compound; symmetry; system; method; remark; HSE06 band gap of the free-standing monolayer [eV]
monoclinic DyBr2Cl; C2/m, No. 12; -; DFT-HSE06; 4f levels left out; 5.41
monoclinic TiS3; P2_1/m, No. 11; orbitals: S Ti; the single-layer tool (HSE06, on r2SCAN+D4's structure); -; 1.11
rhombohedral BiSb3Te6; R-3m, No. 166; -; the single-layer tool (HSE06, on r2SCAN+rVV10's structure); -; 1.17
monoclinic GeAs; C2/m; -; the single-layer tool (HSE06, on r2SCAN+D4's structure); -; 2.19